DFT results

Calculations on Zr2TiO6 (P-3m1) with LAK yield an electron effective mass of 2.15 m_e.
With PBE+D3(BJ), we obtain for NbS2Cl2 (C2/m) (remark: doubtful) an electron effective mass of 2.28 m_e.
Calculations on BaSnTi2O6 (Pmm2) with r2SCAN (remark: doubtful) yield an electron effective mass of 0.88 m_e.
With rev-vdW-DF2, we obtain for WMo3Te8 (Pmm2) (remark: doubtful) an electron effective mass of 0.48 m_e.
With PBE, we obtain for Pb4SSeTe2 (Pmm2) (-0.8% isotropic strain within the (010) plane) (remark: doubtful) an electron effective mass of 0.15 m_e.
Calculations on Ba3Zr2S7 (I4/mmm) with r2SCAN yield an electron effective mass of 0.27 m_e.
Calculations on CdZnS2 (P3m1) with GLLB-SC yield an electron effective mass of 0.18 m_e.
With TPSS, we obtain for BaMg2Bi2 (P-3m1) an electron effective mass of 0.05 m_e.
Calculations on tetragonal ZrOS (+1.5% isotropic strain within the (001) plane) with LDA yield an electron effective mass of 0.41 m_e.
Calculations on Sc3AlN4 (Pm) with r2SCAN yield an electron effective mass of 0.58 m_e.
Calculations on InGa3Se4 (P3m1) with PBE+D3 yield an electron effective mass of 0.09 m_e.
Calculations on Ge2OF2 (C2/m) with rev-vdW-DF2 (remark: doubtful) yield an electron effective mass of 1.40 m_e.
Experiment gives ZnO (wurtzite, P63mc) an electron mass of 0.24 m_e. Calculations on rock salt ZnO (Fm-3m) with PBE yield an electron effective mass of 0.16 m_e.
Calculations on Be3CdS2Te2 (R3m) with r2SCAN yield an electron effective mass of 0.30 m_e.
With LAK, we obtain for Ge2ZrTiO6 (P4mm) an electron effective mass of 0.42 m_e.
With PBE, we obtain for SrMgOTe (Cmcm) an electron effective mass of 0.24 m_e.
With revPBE, we obtain for AgFeC2O6 (R-3) (remark: not the ground state; doubtful) an electron effective mass of 1.73 m_e.
With PBE+D3(BJ), we obtain for Ba3Ge2 (P43212) (same cell size and shape as Ba3Sn2) (remark: doubtful: the gap is so narrow that the bands may be inverted) an electron effective mass of 0.48 m_e.
With WC, we obtain for matlockite-type LaOCl (+4.5% isotropic strain within the (100) plane) an electron effective mass of 1.05 m_e.
Calculations on a two-dimensional (2D) nanosheet of Mo2S3Te (in-plane strain: -3%, biaxial) with GLLB-SC (remark: doubtful) yield an electron effective mass of 0.99 m_e.
Calculations on SnSiC2 (P3m1) with PBE yield an electron effective mass of 0.33 m_e.
With LDA, we obtain for H2ZnSO5 (P-1) (-3.6% biaxial strain in the (100) plane) an electron effective mass of 0.50 m_e.
Calculations on a two-dimensional (2D) nanosheet of BiSbSeTe2 (uniaxial strain εxx = +3%, x ∥ shortest lattice vector) with PBEsol yield an electron effective mass of 0.09 m_e.
With r2SCAN+D3(BJ), we obtain for hieratite (K2SiF6) (uniaxial strain ε = -0.8% along [001]) an electron effective mass of 0.57 m_e.